Simulation summary

Calculations on Pt substituting for Ru (next to 3 Sb and 6 U) in URuSb (P-62m) (1 in 9) with DFT-r2SCAN (remark: doubtful: it includes the strain energy of another functional's geometry) yield a substitutional energy of -0.85 eV.